First-principles data

Zn2BeSi3As6 (310) (Pna21) was studied in r²SCAN (remark: may be polar), where its surface energy equals 0.75 J/m². Au (P4132) was studied in r2SCAN+rVV10, where its shear modulus equals 6 GPa and its Young's modulus of elasticity equals 17 GPa. Experiment gives Au (Fm-3m) a shear modulus of 28.5 GPa (polycrystal, hard-drawn) and a Young's modulus of 81 GPa (hard). Within r2SCAN+rVV10, the bismuth scandium oxide BiScO4 (Cmmm) is found to have a calculated band-gap energy of 0.77 eV. Within GGA-PBEsol, LaScGe (I4/mmm) is found to have a heat of formation of -0.74 eV per atom. the niobium carbide Nb4C3 (C2/c) was studied in r2SCAN+rVV10, where its ρ equals 7.69 g/cc, its decomposition energy (negative if stable) equals -2 meV atom⁻¹, its cohesive energy equals 7.87 eV per atom and its N(EF) equals 0.38 per eV per atom. MgAc2SiN4 (I-4) was studied in r2SCAN+rVV10, where its net spin moment equals 0.00 μB/atom. Within r²SCAN, intermetallic Ti2Co2Au2Al (I4/mmm) is found to have a maximum local magnetic moment of 1.15 μB, a magnetic polarization J of 0.00 T, a magnitude of the spin polarization at the Fermi level of 0.00 % and an energy of the lowest non-ferromagnetic order relative to the ferromagnetic state of -7 meV per magnetic atom. the titanium tin nitride Ti3SnN2 (P63/mmc) was studied in r²SCAN, where its K0 equals 182 GPa. Within r²SCAN, intermetallic Zr2RuPd2Bi2 (001) (I4/mmm) is found to have a surface energy of 0.11 J/m². A neutral vacancy on the scandium sublattice in intermetallic ScPb (I41/amd) was studied in r²SCAN, where its change in total supercell magnetisation on introducing a vacancy equals 0.00 μB. Within r²SCAN, Ba9Zr8TeO27 (Cm) is found to have an atomic volume of 15.0 Å3/atom. the scandium rhodium germanide ScRh3Ge2 (Imma) was studied in r²SCAN, where its shear modulus equals 72 GPa and its Young's modulus of elasticity equals 185 GPa. Sr16Ge3As2Te7 (21-1) (P1) was studied in r2SCAN+rVV10 (remark: may be polar), where its surface energy equals 0.71 J/m². Within r2SCAN+rVV10, AlSrSiN3 (Cc) is found to have a calculated band-gap energy of 3.83 eV. tetragonal SnO was studied in r2SCAN+rVV10, where its ρ equals 6.52 g/cc, its decomposition energy (negative if stable) equals 39 meV atom⁻¹ and its cohesive energy equals 4.58 eV per atom. Experimentally, it has a density of 6.45 g/cm³ (tetragonal, 298 K) and a cohesive energy of 4.3188 eV per atom (tetragonal, 0 K). Within G0W0 from r2SCAN, KNa2InP2O8 (P-3) is found to have a calculated G0W0 band gap of 7.27 eV. Within r2SCAN+rVV10, a (210)-oriented surface of indium gallium iodide InGaI3 (P21/c) is found to have a surface energy of 0.18 J/m². A (001)-oriented surface of thorium telluride ThTe (I41md) was studied in r2SCAN+rVV10, where its surface energy equals 1.04 J/m². MgTa2N3 (P63/mcm) was studied in r²SCAN, where its ρ equals 11.60 g/cc, its decomposition energy (negative if stable) equals -64 meV atom⁻¹, its cohesive energy equals 6.74 eV per atom and its N(EF) equals 0.00 per eV per atom. Within LDA against the same mixture relaxed again, Al2Si2O7 (P21/c) (compare: mixture) is found to have an energy above the competing phase assemblage in the local-density approximation of 39 meV atom⁻¹. the calcium magnesium chloride Ca2MgCl6 (C2/m) was studied in r2SCAN+rVV10, where its heat of formation equals -2.58 eV per atom. Within HSE, the zinc beryllium oxide Zn2Be5O7 (C2) is found to have a calculated band-gap energy of 5.97 eV. Within r²SCAN, intermetallic Nb3Ir (100) (P4/mmm) is found to have a surface energy of 2.28 J/m². Within r²SCAN, the barium osmium fluoride BaOsF6 (R-3) (remark: the magnetic order is undecided) is found to have a net spin moment of 0.25 μB/atom.